DFT results

LiGeP (space group P3m1) was studied in LDA, where its volume equals 18.2 Å3/atom.
KBaSb (space group F-43m) was studied in B1WC, where its computed band-gap energy equals 1.84 eV.
YCuOTe (space group P4/nmm) was studied in HSE06, where its computed band-gap energy equals 2.19 eV.
Within PET-OMAD-S (machine-learned potential), Ge2STe (space group I-42d) is found to have a lowest optical-branch frequency at the BZ center (negative for an imaginary mode) of -80.57 1/cm.
VMoSSe3 (space group P3m1) was studied in r²SCAN+D3(BJ), where its magnetic moment equals 0.16 μ_B/atom.
Pb2GeSn (space group P3m1) (-0.8% biaxial strain in the (0001) plane) was studied in PET-OMat-S (machine-learned potential), where its elastic strain energy equals 0.952 meV atom⁻¹ and its mean in-plane stress σ∥ (positive = tensile) equals -0.519 GPa.
Within PBEsol, Sc2In2YN5 (space group R3m) is found to have a ΘD (elastic) of 584.0 K.
Cu2ZnSnS4 (space group P-42m) was studied in PBEsol, where its lowest optical-branch frequency at the BZ center (negative for an imaginary mode) equals 68.82 1/cm.